Formula; System; Theory; Remark; Result
P42/nmc-phase Hf₀.₅Zr₀.₅O₂ whose cation sites are 6.25% Y and whose anion sites are 3.12% Cl; fully relaxed, single Hf₁₅Zr₁₅Y₂O₆₂Cl₂ SQS; r²SCAN; "not checked against measurements; the tetragonal cell is distorted, and is tetragonal only on average"; mean optical permittivity 4.83
gaseous Mn(iPr-amd)2; name: bis(N,N'-diisopropylacetamidinato)manganese; ωB97X-D3(BJ); -; "Mn-N distance (center to ligand) 2.116 Å; smallest N-Mn-N angle 63 degrees; largest N-Mn-N angle 137 degrees"